{"formula": "Ca5MgTe5S", "sg": "Cm", "case": "-0.75% biaxial strain in the (100) plane", "xc": "DFT (r2SCAN)", "remark": "doubtful", "mean electron effective mass [electron masses]": 0.38}
{"formula": "Ca2TeF2", "sg": "P-3m1, trigonal", "case": "biaxially strained by -1% in the (11-20) plane", "xc": "r²SCAN+SOC", "mean electron effective mass [electron masses]": 0.55}